| compound | space group | case | method | remark | result |
|---|---|---|---|---|---|
| TiMo$_2$Al | Ama2, No. 40 | - | HSE06 | - | electronic density of states near the Fermi level (within about 0.2 eV) 0.611 states/eV per atom |
| LiInF$_4$ | Cmmm, No. 65 | at the lattice parameters of LiGaF$_4$ | r2SCAN | - | theoretical minimum direct energy gap 5.917 eV |
| IrSi$_2$ | Cmce, No. 64 | - | vdW-DF2 | - | electronic density of states near the Fermi level (within about 0.4 eV) 0.330 states/eV per atom |
| BaSr$_3$Zn$_2$ | P4mm, No. 99 | uniaxially strained by +1% along [001] | r2SCAN | - | average volume per atom 39.1 A^3/atom |
| AuCuF$_6$ | R$\bar{3}$, No. 148 | - | LDA | doubtful: it relaxed to a cell whose proportions differ from the given one's by over 8% | elastic stiffness constant C$_{44}$ 34.56 GPa; VRH Poisson's ratio 0.305; aggregate compressional wave velocity V$_P$ 3.377 km/s; transverse sound velocity v$_t$ of the polycrystalline aggregate 1.789 km/s; θ$_D$ from the mean sound velocity 262.1 K |
| Na2CsNbO4 | I-42m | -3% biaxial strain in the (001) plane | r2SCAN | - | low-frequency dielectric constant 6.0 |
| RhPd | R$\bar{3}$m, No. 166 | - | LDA | - | electronic density of states near the Fermi level (within about 0.2 eV) 1.668 states/eV per atom; ⟨v$_F$⟩ 3.887 10⁵ m/s; Drude plasma energy ħω_p averaged over directions 7.940 eV; intraband plasma energy for polarisation parallel to the basal plane 7.852 eV; c-axis unscreened plasma energy 8.114 eV; mean ρ$_0$ × λ over crystal directions 3.881 10⁻¹⁶ Ω m² |
| CdZnAl4O8 | R3m | - | r²SCAN+rVV10 | doubtful | directionally averaged hole effective mass (harmonic mean) 2.072 m₀ |
| Y$_4$SeS$_5$ | Cm, No. 8 | - | r2SCAN | - | average electron effective mass 0.45 m₀ |
| K$_3$O$_4$Br | I4/mmm, No. 139 | - | r2SCAN | - | average volume per atom 22.4 A^3/atom |
| YAgZrS$_4$ | Imma, No. 74 | - | PET-OMAD-S+D3(BJ) (machine-learned potential) | - | average volume per atom 21.9 A^3/atom |
| In$_2$Al$_2$AsBi$_3$ | P3m1, No. 156 | - | PBEsol | - | average volume per atom 32.4 A^3/atom |